According to PBEsol, the band of the rock of CH3 bonded to N (mixed with the antisymmetric deformation of CH3 bonded to N; the highest in wavenumber of 3 such; one mode per cell) at the reacting site after the step O-H* + SiMe2(NMe2)2 → O-SiMe2(NMe2)* + HNMe2 on hydroxylated α-Al2O3(0001), with 15.3 bridging OH per nm² (1.4 nm² cell) (remark: not checked against measurements; the product may have lower forms; rough, from few k-points) has an IIR per cell (in-plane, x + y) of 46 km/mol.

According to HSE06 on r2SCAN+rVV10 geometries, indium-doped wurtzite Al0.67Sc0.33N (2.08% of cation sites) (stress-free, one quasi-random Al31Sc16InN48 cell, lowest unconstrained path found for polarization reversal in 48 formula units) has a theoretical band gap Eg (at the transition state) of 3.96 eV.